Formula & Symmetry & Functional & Result \\
\hline
AlPb$_{2}$Zr$_{5}$ & I4/mcm & r2SCAN & average Bader charge of Zr 0.94 e; average Bader charge of Al -1.36 e; average Bader charge of Pb -1.66 e \\
InMg$_{2}$Rh$_{4}$Sn & P4/mmm & r2SCAN & average Bader volume of Mg 5.1 Å3; average Bader volume of Rh 20.5 Å3; average Bader volume of In 15.7 Å3; average Bader volume of Sn 16.3 Å3 \\
EuSc2O4 & Fd-3m & r2SCAN & VB1–VB2 splitting in the spin channel of the VBM 0.00 eV \\
Ce3BiO4Cl4 & Pmm2 & r2SCAN+U shifted to the HSE06 gap & direct absorption onset at α = 1 μm⁻¹ 3.70 eV; calculated blueshift of the absorption onset from the bandgap 0.46 eV; direct absorption onset at α = 10 μm⁻¹ 6.25 eV; α at 589 nm (direct transitions only) 0.00 per μm; theoretical maximum power conversion efficiency of a 0.5 μm thick solar cell from direct absorption 0.6 % \\
Sr2IrCu & R3m & r2SCAN+rVV10 & real dielectric function ε$_{1}$(633 nm) 1.1; ε$_{2}$ at 633 nm 11 \\
C$_{8}$H$_{16}$Cl$_{2}$S$_{2}$Se & C2/c & HSE06 & calculated E$_{g}$ (direct) 3.34 eV; calculated band gap with SOC 3.33 eV \\
Fe$_{3}$Mn & P4/mmm & r2SCAN & minimum Fe–Fe interatomic distance 2.48 Å; shortest Mn–Fe bond length 2.54 Å \\
C$_{16}$H$_{11}$F$_{3}$N$_{2}$O$_{3}$ & P$\bar{1}$ & r2SCAN+rVV10 & effective electron mass at 5° to the a direction 11 m₀ \\
Ga$_{8}$Pt$_{3}$Sr$_{3}$ & Immm & r2SCAN & Sr 4d PDOS at E$_{F}$ (states/eV/Sr atom) 0.19; Pt 5d PDOS at E$_{F}$ (states/eV/Pt atom) 0.14; Ga 4s PDOS at E$_{F}$ (states/eV/Ga atom) 0.028; Ga 4p PDOS at E$_{F}$ (states/eV/Ga atom) 0.22 \\
BrCl$_{3}$I$_{2}$Rb$_{6}$ & C2/m & r2SCAN+rVV10 & calculated minimum direct band gap with spin-orbit coupling 4.11 eV \\
AsPdTe$_{4}$ & P2/m & r2SCAN+rVV10 & wavelength of the reflectance dip 520 nm; reflectance at the dip minimum 55 % \\
Au$_{3}$GeIn & P2$_{1}$/m & r2SCAN & hyperbolic window width 0.00 eV; average interband ε₂ between 800 and 2500 nm 62 \\
O$_{4}$Rb$_{3}$U & Cmmm & r2SCAN+U & enthalpy of formation -2.49 eV per atom \\
CuMg5Cl12 & C2/m & HSE06 & largest sphere-integrated Cu moment magnitude 0.69 μ_B \\
Hf$_{15}$O$_{32}$Si & P1 & r2SCAN & electron occupation of the 5d subshell per hafnium atom 1.7; DOS-weighted average of E − E$_{VBM}$ over occupied Hf 5d states -3.46 eV; electron occupation of the 3p subshell per silicon atom 0.9; DOS-weighted average of E − E$_{VBM}$ over occupied Si 3p states -4.52 eV; electron occupation of the 2p subshell per oxygen atom 4.9; DOS-weighted average of E − E$_{VBM}$ over occupied O 2p states -2.48 eV \\
Ba3PtGe3 & C2/m & r2SCAN & electron occupation of the 5p subshell per barium atom 6.0; barycentre of the filled part of the Ba 5p band referenced to the Fermi energy -13.86 eV; electron occupation of the 5d subshell per platinum atom 9.1; barycentre of the filled part of the Pt 5d band referenced to the Fermi energy -3.26 eV; electron occupation of the 4s subshell per germanium atom 1.6; barycentre of the filled part of the Ge 4s band referenced to the Fermi energy -8.06 eV \\
Cu$_{2}$Na$_{2}$S$_{4}$U & C2/m & r2SCAN shifted to the HSE06 gap & RI (long-wavelength limit) 2.43; electronic dielectric constant 5.91; refractive index at 589 nm 2.70; long-wavelength birefringence 0.313; birefringence (λ = 589 nm) 0.663; direct absorption onset at α = 1 μm⁻¹ 2.41 eV \\
Mo$_{2}$NbV$_{2}$ & R$\bar{3}$m & r2SCAN & real dielectric function ε$_{1}$(633 nm) -3.5; ε$_{2}$ at 633 nm 31 \\
P$_{5}$Sc$_{6}$ & C2/m & r2SCAN & average Bader volume of Sc 13.1 Å3; average Bader volume of P 28.2 Å3 \\
double perovskite La$_{2}$LiO$_{6}$Re & - & r2SCAN & magnetization M 0.00 μB/atom \\
Au$_{6}$GeSr$_{2}$Zn & C2/m & r2SCAN & C$_{abs}$/V of a small sphere in water (400–700 nm) 24 μm²/μm³; C$_{abs}$/V of a small sphere in water (700–1350 nm) 4.0 μm²/μm³ \\
Br$_{6}$K$_{2}$MnPb & R$\bar{3}$ & r2SCAN+U+rVV10 & magnetization M 0.00 μB/atom \\
Br$_{2}$GeY$_{2}$ & P$\bar{3}$m1 & r2SCAN+rVV10 shifted to the HSE06 gap & calculated blueshift of the absorption onset from the bandgap 0.48 eV; direct absorption onset at α = 10 μm⁻¹ 1.04 eV; α at 589 nm (direct transitions only) 33 per μm; theoretical maximum power conversion efficiency of a 0.5 μm thick solar cell from direct absorption 10.3 % \\
LiSrY2(BO3)3 & P321 & r2SCAN & shortest B–O bond length 1.36 Å; shortest Li–O bond length 1.92 Å; shortest Y–O bond length 2.25 Å; shortest Sr–O bond length 2.62 Å \\